First-principles data

GaP (F-43m) with Si on 3.12% of the Ga sites (7.7×10²⁰ cm⁻³) (periodic array of neutral dopants, at the undoped r2SCAN lattice, no spin-orbit coupling) was studied in DFT (r2SCAN) (remark: not checked against measurements; the sampled k-points may miss some valleys), where its E_F − E_CBM equals 0.208 eV.
InAlP2 (P-4m2) with Se on 3.12% of the P sites (6.8×10²⁰ cm⁻³) (ordered alloy, periodic array of neutral dopants, at the undoped r2SCAN lattice, no spin-orbit coupling) was studied in TASK on r2SCAN geometries (remark: not checked against measurements; the sampled k-points may miss some valleys), where its E_F − E_CBM equals 0.158 eV.
crystalline InGaZnO4 (R3m) containing 7.7×10²⁰ cm⁻³ of substitutional Sn on 6.25% of the Zn positions (crystalline, Ga and Zn in distinct layers, ordered neutral dopants, lattice constants fixed at pristine r2SCAN values, SOC neglected) was studied in DFT (r2SCAN) (remark: not checked against measurements), where its rigid-band Fermi level above the CBM of the pristine host at the same electron density equals 1.415 eV and its Fermi-level DOS of the undoped crystal in the rigid-band approximation (RBA) at the same electron density n equals 2.2e+21 per eV per cm³.
Within DFT (r2SCAN), heavily doped InSb (F-43m) with 6.25% substitution of In by Sn ([Sn] = 9.0×10²⁰ cm⁻³) (neutral dopant repeated periodically, cell clamped at the dopant-free r2SCAN+rVV10 lattice, SO coupling ignored) (remark: not checked against measurements; the sampled k-points may miss some valleys) is found to have an E_F − E_CBM of 1.026 eV.
Pmc21 MgZnO2 doped with 1.3×10^21 cm^-3 Mo on Zn sites (6.25% substitution) (ordered alloy, periodic array of neutral dopants, at the undoped r2SCAN lattice, site symmetry 1, no spin-orbit coupling) was studied in DFT (r2SCAN) (remark: not checked against measurements; another form is close in energy, and other methods may prefer it; dopant states pin the Fermi level, so the carrier count is an estimate), where its rigid-band Fermi level above the CBM of the pristine host at the same electron density equals 0.342 eV and its Fermi-level DOS of the undoped crystal in the rigid-band approximation (RBA) at the same electron density n equals 8.3e+20 per eV per cm³.
Within DFT (r2SCAN), bulk ZnO (P63mc) in which arsenic occupies 2.78% of the zinc positions (impurity density 1.2×10²¹ cm⁻³) (neutral dopant array, unrelaxed cell (undoped r2SCAN lattice), site symmetry m, SOC off) (remark: not checked against measurements; another form is close in energy, and other methods may prefer it) is found to have an E_F − E_CBM of 0.978 eV.
cubic SrTiO3 (Pm-3m) with Sb on 6.25% of the Ti sites (1.0×10²¹ cm⁻³) (periodic array of neutral dopants, at the undoped r2SCAN lattice, no spin-orbit coupling) was studied in HSE06 on r2SCAN geometries (remark: not checked against measurements; forms that distort the whole host were lower), where its E_F − E_CBM equals 0.179 eV.
MgZnO2 (Pmc21) with Sb on 6.25% of the Mg sites (1.3×10²¹ cm⁻³) (ordered alloy, periodic array of neutral dopants, at the undoped r2SCAN lattice, site symmetry m, no spin-orbit coupling) was studied in DFT (r2SCAN) (remark: not checked against measurements; another form is close in energy, and other methods may prefer it), where its rigid-band Fermi level above the CBM of the pristine host at the same electron density equals 1.096 eV and its Fermi-level DOS of the undoped crystal in the rigid-band approximation (RBA) at the same electron density n equals 2.3e+21 per eV per cm³.
cubic BN (F-43m) with Sn on 1.56% of the B sites (1.3×10²¹ cm⁻³) (periodic array of neutral dopants, at the undoped r2SCAN lattice, no spin-orbit coupling) was studied in TASK on r2SCAN geometries (remark: not checked against measurements), where its rigid-band Fermi level above the CBM of the pristine host at the same electron density equals 0.508 eV and its Fermi-level DOS of the undoped crystal in the rigid-band approximation (RBA) at the same electron density n equals 4.1e+21 per eV per cm³.
Within TASK on r2SCAN geometries, F-43m ZnSe with [Br_Se] = 1.4×10²¹ cm⁻³ (6.25% of Se sites) (without spin-orbit coupling, periodic arrangement of neutral dopant atoms, undoped bulk r2SCAN cell dimensions) (remark: not checked against measurements; the sampled k-points may miss some valleys) is found to have an E_F − E_C (undoped host with the same number of electrons in jellium) of 1.226 eV.
F-43m BAs with [Se_As] = 2.3×10²¹ cm⁻³ (6.25% of As sites) (without spin-orbit coupling, periodic arrangement of neutral dopant atoms, undoped bulk r2SCAN cell dimensions) was studied in TASK on r2SCAN geometries (remark: not checked against measurements), where its E_F − E_C (undoped host with the same number of electrons in jellium) equals 0.468 eV.
Zn2SnO4 (P4122) with Ce at 3.1×10²¹ cm⁻³ on 12.5% of Zn sites (ordered array of neutral impurities, 4 nearest-neighbor O, pure host's r2SCAN lattice, spin-orbit coupling neglected) was studied in DFT (r2SCAN) (remark: not checked against measurements), where its E_F − E_CBM equals 1.783 eV.